First-principles data

When a neutral tungsten vacancy (VW) in a sheet of tungsten ditelluride (supercell size: 36 atoms) is calculated with PBEsol, the net spin moment of the cell is 2.005 μB and the largest spin moment on one atom is 0.090 μB.
We ran PBE on a neutral iron vacancy (VFe) in niobium iron antimonide half-Heusler (supercell size: 24 atoms) (remark: doubtful: the moment doesn't fit the electron count, so bands are partly filled on this k-mesh) and found that its net spin moment of the cell is 1.778 μB and its largest spin moment on one atom is 0.162 μB.